Simulation summary

[G0W0@r2SCAN + r2SCAN relaxation energies] CaF2 (space group Fm-3m), Sb on Ca's site (remark: the host's gap may be too narrow; not converged with the cell's size; not checked against measurements): (1+/1−) defect level above the top of the valence band = 8.22 eV, (1−/2−) defect level above the top of the valence band = 8.81 eV
[r2SCAN+rVV10] one tin atom on an unsupported 1H-MoSe2 monolayer with two neighbouring columns of selenium removed (remark: this method missed its lab check): maximum binding energy over all sites, relative to the free atom (positive = bound) = 3.77 eV, transition-state energy for penetration relative to the free atom = -2.33 eV, energy relative to bulk Sn at its deepest site = -0.38 eV, formation energy of the pass-through transition state, referenced to bulk Sn = 1.06 eV, energy at the most stable site relative to an adatom on the pristine sheet = -2.65 eV, energy of the penetration transition state referenced to the adatom on the pristine sheet = -1.21 eV
[optB88-vdW//rev-vdW-DF2] dissociation of adsorbed SiF2N(CH3)2 into adsorbed N(CH3)2 and SiF2 on Si-terminated hexagonal MoSi2(10-11) (remark: not checked against measurements): reaction energy with each species adsorbed separately = 0.11 eV
[LAK ΔSCF on r2SCAN geometries] amorphous In-Ga-Zn-O (In:Ga:Zn = 1:4:1), O atom (neighbours Ga at 1.81 Å (which has 4 O), Ga at 1.84 Å (4 O), Ga at 2.01 Å (5 O); 2.26 Å from the defect) at an O vacancy holding one H (charge +1; as H on metal; the missing O was bonded to 3 Ga; nearest metals Ga at 1.8 Å, Ga at 2.0 Å, Ga at 2.1 Å, Ga at 2.8 Å and Ga at 3.4 Å) (remark: not checked against measurements; a learned potential made the glass; without the cell's charged background, about 0.2 eV higher per unit of positive charge): ΔBE(O 1s) relative to the O mean in the defect-free film = 0.52 eV
[r2SCAN+rVV10] polar orthorhombic (Pca21) ZrO2 with Ga on 3.12% of the cation sites and F on 1.56% of the anion sites, zero stress, single Zr31GaO63F SQS cell, homogeneous polarization switching with polar and spacer layers interchanged (remark: this method missed its lab check; another path to the same state is lower; real films switch at far lower fields): ideal coercive field from the steepest point of the switching energy profile, forward = 15.5 MV/cm, backward intrinsic coercive field (maximum-slope estimate from the switching path) = 13.4 MV/cm
[RPBE on rescaled r2SCAN geometries] RhAl (space group Pm-3m), free-standing 0.21 nm thick (110) film, 1 atomic layer, 300 K, current along [1-10] (remark: not checked against measurements): Sharvin conductance per unit width = 3.21 G₀/nm, ballistic conductance per unit area = 1.16 ×10¹⁵ S/m², bulk-normalized ballistic conductance per area = 2.78, σ/σ_bulk in the constant relaxation time approximation with τ = τ_bulk = 2.52, majority-spin ballistic conductance fraction G_maj/(G_maj + G_min) = 49 %
[HSE06 ΔSCF] Si(001)–SiO2 interface model 2, Si atom (bonded to 1 H at 1.49 Å, 1 O at 1.63 Å and 2 Si at 2.29 to 2.31 Å; bonded to the added H; 2.3 Å into the Si from the interface) at an O vacancy with added H (charge -1; 1.1 Å into the Si from the interface) in a stack (remark: atoms' shifts narrowly missed their lab check; one small model of the interface; the passivant doesn't stay bonded at the defect; the frozen core made Si's shifts 12% too large in test molecules): ΔE_B(Si 2p) relative to the same atom in the defect-free system = -0.83 eV
[r2SCAN + a Boltzmann size-effect model] SrPd5 (space group P6/mmm), (0001) single crystal, transport along [11-20], fully diffuse surface scattering (p = 0) (remark: not checked against measurements; its bulk resistivity comes from a calculation that missed its lab check): 295 K resistivity of a 5 nm-thick film = 28.0 uOhm cm, 295 K resistivity of a 10 nm-thick film = 25.2 uOhm cm, 295 K resistivity of a 20 nm-thick film = 23.6 uOhm cm
[transition-state theory on rev-vdW-DF2//r2SCAN+rVV10] amorphous TiO2 at 4.1 OH per nm² with surface O-MoO2Cl* formed via O-H* + MoO2Cl2 → O-MoO2Cl* + HCl, H2 adsorbed, 1.46 nm² of surface per supercell (remark: not checked against measurements; one patch of a glass that a learned potential made; the precursor's own reaction is doubtful): log10 k_des (k_des in s⁻¹) for desorption of the intact molecule at 150 °C = 12.5, log10 k_des (k_des in s⁻¹) for desorption of the intact molecule at 250 °C = 12.4, log10 k_des (k_des in s⁻¹) for desorption of the intact molecule at 350 °C = 12.4, log10 k_des (k_des in s⁻¹) for desorption of the intact molecule at 450 °C = 12.3
[HSE06+rVV10 on r2SCAN+rVV10 geometries] one Co atom on a free-standing 1H-WSe2 sheet with a WSe3 vacancy complex cut from the top side, three Se neighbours of the missing W being absent (remark: the same calculation in r2SCAN+rVV10 missed its lab check): maximum binding energy over all sites, relative to the free atom (positive = bound) = 4.00 eV, transition-state energy for penetration relative to the free atom = -3.94 eV, energy at the most stable site relative to an adatom on the pristine sheet = -3.21 eV, energy of the penetration transition state referenced to the adatom on the pristine sheet = -3.14 eV
[r2SCAN meta-GGA] Au (space group Fm-3m), Fe substitutional: defect relaxation volume (216-site supercell) = -3.7 Å3, separation between the defect atom and its nearest Au neighbour = 2.86 Å, Q_Bader(Fe), defect atom = 0.89 e, local magnetic moment of the Fe defect atom, positive when parallel to the cell's total moment = 3.30 Bohr magnetons
[DD-RSH-CAM] ordered Ge0.25Si0.75 (space group P-4m2), F incorporated on the Ge sublattice, alloy with ordered site occupancies (remark: this method missed its lab check on levels): zero-phonon line energy E_ZPL for capture of an electron by the defect with charge +1 = 0.62 eV
[rev-vdW-DF2] surface reaction Al(C2H5)3* + Ti(CH3)Cl3* → Al(C2H5)3Cl* + Ti(CH3)Cl2* on the Al-terminated γ-TiAl(110) surface (remark: this method missed its lab check; the saddle is only one stage's, and another may be higher; DFT didn't follow the whole path): energy barrier measured from the isolated adsorbed reactants = 0.76 eV
[HSE06-D3//r2SCAN+rVV10] HCl adsorbed on the hydroxylated (0001) surface of α-Al2O3, with 15.3 bridging OH groups per nm², intact molecule, surface coverage 0.73 nm^-2 (remark: not checked against measurements; at best metastable, as a reacted form is lower in r2SCAN+rVV10): adsorbate binding energy E_b (more negative = stronger binding) = -0.51 eV
[r2SCAN meta-GGA] amorphous In-Ga-Zn oxide (In:Ga:Zn = 2:1:1), O atom (neighbours Ga at 1.80 Å (which has 4 O), Zn at 1.96 Å (4 O), In at 2.12 Å (6 O); 3.21 Å from the defect) at interstitial H (charge -1; as H on metal; nearest metals Zn at 1.6 Å, In at 1.8 Å, In at 3.2 Å, In at 3.4 Å and Ga at 3.5 Å) (remark: not checked against measurements; a learned potential made the glass; usually not the lowest form at this charge; includes a lasting rearrangement of the glass; without the cell's charged background, about 0.2 eV higher per unit of positive charge; with the core hole its sign may differ): initial-state O 1s core-level binding energy shift relative to the O average in the defect-free film = -0.42 eV, initial-state O 1s core-level binding energy shift relative to the same atom in the defect-free structure = -0.58 eV
[HSE06-D3(BJ)//r2SCAN+rVV10] amorphous HfO2 with 6.7 OH per nm², reaction [C4H9S]* + HfCp(NMe2)3 → NMe2* + [C4H9S]Hf(C5H5)(NMe2)2 (HfCp(NMe2)3 = (cyclopentadienyl)tris(dimethylamido)hafnium) at a full inhibitor layer of butanethiol (bound by BuSH + OH* → C4H9S* + H2O; 3.3 per nm²), less one molecule per cell,, 1.19 nm² cell (remark: not checked against measurements; one patch of a glass that a learned potential made; the separated products may be too high): overall energy change of reaction from isolated reactants to isolated products = 1.60 eV
[PBEsol at r2SCAN's lattice] wurtzite GaN (space group P63mc), Mg on Ga's site next to Sc on Ga's site, charge -1, Cs symmetry, local vibrational mode: the 2nd highest of 3, in a phonon gap (remark: its lab check passed, but had no case like this): harmonic frequency = 361 cm⁻¹
[rev-vdW-DF2//r2SCAN+rVV10] clean Cu(111) surface, reaction [C4H10O3P]* + Ru(dmbd)(CO)3 → [C4H10O3P]Ru(dmbd)(CO)2* + CO (Ru(dmbd)(CO)3 = tricarbonyl(2,3-dimethylbutadiene)ruthenium) at a full inhibitor layer of butylphosphonic acid (bound by BuPO3H2 → PC4H10O3* + ½ H2; 5.4 per nm²), 1.48 nm² of surface per supercell (remark: not checked against measurements; from a constrained structure, not a true saddle): energy of the transition state with respect to the separated reactants = 5.43 eV, activation barrier from the adsorbed state = 5.82 eV
[r2SCAN+SOC + Boltzmann transport with a constant mean free path] YAuSn (space group P63mc), r2SCAN structure (remark: the same calculation in r2SCAN missed its lab check; the mean Hall coefficient's sign depends on the scattering that is assumed): ordinary Hall coefficient for B ∥ a and ω_cτ ≪ 1 at 295 K (R_H < 0 for electrons) = -73.6 ×10⁻¹⁰ m³/C, low-field ordinary Hall coefficient R_H at 295 K for B ∥ c = 39.6 ×10⁻¹⁰ m³/C, 295 K ordinary Hall coeff. (low field, avg. over directions, − for electrons, + for holes) = -35.9 ×10⁻¹⁰ m³/C
[r2SCAN+rVV10] W4 cluster on Pt(111), prior to any reaction with the substrate (remark: this method missed its lab check; the program warned about an electronic state): energy of the heaped or upright form less the flat-lying form = 1.12 eV
[HSE06 on r2SCAN geometries] Ga-site-doped GaN (P63mc, [Be]/([Be]+[Ga]) = 6.25%, N_Be = 2.7×10²¹ cm⁻³), periodic dopants in charge state q = 0, undoped lattice parameters from r2SCAN, w/o SOC (remark: not checked against measurements; the Fermi level is uncertain): depth of the Fermi level below the VBM = 0.276 eV, depth of E_F below the CB edge = 3.371 eV
[r2SCAN meta-GGA] 4H-SiC, Pd incorporated on the Si sublattice, hexagonal Si position in the 4H lattice, charge q = -1, 3 unpaired e⁻: smallest eigenvalue of the on-site force-constant matrix of Pd = 13.5 eV/Å², intermediate principal value of the onsite force-constant tensor Φ_ii of the palladium atom = 13.6 eV/Å², maximum principal value of the onsite force-constant tensor Φ_ii of the palladium atom = 13.6 eV/Å²
[rev-vdW-DF2] dissociation step *CCHCHC → *CHCHC + *C on the (0001) facet of Ru (remark: this method missed its lab check): barrier height from the adsorbed reactant to the transition state = 1.30 eV
[transition-state theory on rev-vdW-DF2//r2SCAN+rVV10] amorphous Si3N4 surface with 4.3 NH2 nm⁻² and 4.3 NH nm⁻², reaction Ru(chd)(CO)3 → RuC9H8O3(NH2)* (in which the surface's Si-N bond parts, with what it took from the surface in brackets; Ru(chd)(CO)3 = tricarbonyl(1,3-cyclohexadiene)ruthenium) at a full inhibitor layer of acetylacetone (enol) (bound by Hacac + NH2* → C5H7O2* + NH3; 3.4 per nm²), supercell area 1.16 nm², p_gas = 10 Pa (remark: not checked against measurements; from a constrained structure, not a true saddle; its edge-sharing tetrahedra may be unusually reactive; one patch of a glass that a learned potential made; the final products' energy is unknown; the slab has a lower form; with estimated vibrations): common logarithm of the net per-site reaction rate in s⁻¹ at 150 °C, competition from other reactions ignored = -51.0, common logarithm of the net per-site reaction rate in s⁻¹ at 250 °C, competition from other reactions ignored = -41.8, common logarithm of the net per-site reaction rate in s⁻¹ at 350 °C, competition from other reactions ignored = -35.5